Calculations on Na$_\text{Ta}$ in TaSi$_{2}$ in P6$_{2}$22 (chemical potentials bounded by the elemental phases or spontaneous vacancy formation, competing compounds not considered) with PBEsol on r²SCAN geometries (remark: not checked against measurements) yield a Na impurity formation energy in the Ta-rich limit, referenced to bulk Na of 3.84 eV and a Na impurity formation energy in the Si-rich limit, referenced to bulk Na of 2.10 eV.